Simulation summary

When an O atom (bonded to 1 Ga and 3 Zn; to 1 In and 3 Zn without the defect; 2.50 Å from the defect) at an O vacancy (charge 0; the missing O was bonded to 2 In and 1 Ga; nearest metals Ga at 1.1 Å, In at 2.0 Å, In at 3.0 Å, Zn at 3.2 Å and In at 3.6 Å) in InGaZnO$_4$ quenched into the amorphous state at 270 K ps⁻¹ is calculated with HSE06 on r²SCAN geometries (remark: such values missed their lab check; a learned potential made the glass; includes a lasting rearrangement of the glass), the ¹⁷O quadrupole coupling constant (C_Q) is 1.74 MHz.
When an O atom (bonded to 3 In; 3.48 Å from the defect) at interstitial H (charge -1; as a hydroxyl; nearest metals Zn at 2.5 Å, Zn at 2.6 Å, In at 2.6 Å, In at 2.8 Å and Ga at 2.8 Å) in amorphous mixed oxide of indium, gallium and zinc in the atomic proportions 2:1:1 is calculated with HSE06 on r²SCAN geometries (remark: such values missed their lab check; a learned potential made the glass; metals trap two of the electrons, and in HSE06 such forms are almost never as stable as charge +1; includes a lasting rearrangement of the glass), the ¹⁷O quadrupole coupling constant (C_Q) is 5.15 MHz.
When an O atom (bonded to 1 In, 1 Ga and 2 Zn; 3.46 Å from the defect) at an O vacancy holding one H (charge -1; as H on metal; the missing O was bonded to 2 Ga and 2 Zn; nearest metals Ga at 1.3 Å, Zn at 1.8 Å, Zn at 2.0 Å, Zn at 3.1 Å and Ga at 3.6 Å) in amorphous mixed oxide of indium, gallium and zinc in the atomic proportions 1:3:6 is calculated with DFT (r2SCAN) (remark: such values missed their lab check; a learned potential made the glass; metals trap two of the electrons, and in HSE06 such forms are almost never as stable as charge +1; includes a lasting rearrangement of the glass; the sign means little, as η is near 1), the ¹⁷O quadrupole coupling constant (C_Q) is -1.05 MHz and the η$_Q$ is 0.95.
We ran DFT (r2SCAN) on an O atom (bonded to 2 Ga and 2 Zn; 2.54 Å from the defect) at an O vacancy holding one H (charge -1; as H on metal; the missing O was bonded to 3 Ga and 1 Zn; nearest metals Ga at 2.0 Å, Ga at 2.2 Å, Ga at 2.4 Å, Zn at 2.4 Å and Ga at 3.0 Å) in amorphous mixed oxide of indium, gallium and zinc in the atomic proportions 1:3:2 (remark: such values missed their lab check; a learned potential made the glass; it may ionize in a larger cell; metals trap two of the electrons, and in HSE06 such forms are almost never as stable as charge +1; includes a lasting rearrangement of the glass) and found that its ¹⁷O quadrupole coupling constant (C_Q) is 4.42 MHz and its η$_Q$ is 0.27.
When an O atom (bonded to 1 In, 1 Ga and 2 Zn; 2.81 Å from the defect) at an O vacancy holding two H (charge +2; as one H on metal and a hydroxyl; the missing O was bonded to 3 In and 1 Zn; nearest metals Zn at 1.9 Å, In at 2.0 Å, In at 2.3 Å, In at 2.9 Å and Zn at 3.7 Å) in amorphous In-Ga-Zn oxide (In:Ga:Zn = 1:1:2) is calculated with DFT (r2SCAN) (remark: such values missed their lab check; a learned potential made the glass), the ¹⁷O quadrupole coupling constant (C_Q) is -2.30 MHz and the η$_Q$ is 0.57.